WC gives the hexagonal Ga3RuY3Ge2 (10-10) surface (P-62m) (thickness t = 11.9 Å) (remark: doubtful: it includes the strain energy of another functional's geometry) a surface energy per unit area of 1.36 J m⁻².
GGA-PBEsol predicts that the rhombohedral ZnNiPdBa (11-20) surface (R3m) (thickness t = 8.6 Å) has a surface energy per unit area of 0.98 J m⁻².
GGA-PBEsol predicts that the tetragonal PtCo2W (100) surface (I-4m2) (thickness t = 3.7 Å) has a surface energy per unit area of 3.03 J m⁻².
HSE06 gives the trigonal CuSrO6I (11-20) surface (P312) (thickness t = 10.3 Å) (remark: doubtful: it includes the strain energy of another functional's geometry) a surface energy per unit area of 0.94 J m⁻².